Calculated properties

With PBE+D3(BJ), we obtain for a two-dimensional crystal of CuAlAsI (R3m, rhombohedral) (1 layer) a cleavage energy of 0.60 J/m².
With PBE+D3(BJ), we obtain for a sheet of RuOCl2 (Immm) (1 layer) (remark: doubtful) a cleavage energy of 0.20 J/m².
With PBE+D3(BJ), we obtain for a two-dimensional crystal of ordered In0.5Ga0.5Se (R3m, rhombohedral) (3 layers) a cleavage energy of 0.33 J/m².
Calculations on a sheet of WMoSe4 (Pmmn) (1 layer) with PBE+D3(BJ) yield a cleavage energy of 0.57 J/m².
Calculations on a two-dimensional crystal of VOCl (vanadium oxymonochloride) (Pmmn, orthorhombic) (1 layer) with rev-vdW-DF2 yield a cleavage energy of 0.22 J/m².
Calculations on a two-dimensional crystal of VCl3 (vanadium trichloride) (R-3, rhombohedral) (1 layer) with PBE+D3(BJ) yield a cleavage energy of 0.23 J/m².
Calculations on a sheet of α-TiNI (Pmmn) (1 layer) with PET-MAD-S 1.6+D3(BJ) (machine-learned potential) yield a cleavage energy of 0.36 J/m².
With r2SCAN+D3(BJ), we obtain for a two-dimensional crystal of indium gallium selenide In5GaSe6 (Cm, monoclinic) (2 layers) a cleavage energy of 0.26 J/m².
Calculations on a sheet of NiClBr (R3m) (2 layers) with PBE+D3(BJ) yield a cleavage energy of 0.27 J/m².
With PBE+D3(BJ), we obtain for a sheet of Ga2TeSe (R3m) (3 layers) a cleavage energy of 0.34 J/m².
With rev-vdW-DF2, we obtain for a two-dimensional crystal of ordered Sn0.5Ge0.5Se (P21/m, monoclinic) (1 layer) (remark: doubtful) a cleavage energy of 0.45 J/m².
With LDA, we obtain for a sheet of Bi2Te3 (R-3m) (2 layers) a cleavage energy of 0.39 J/m².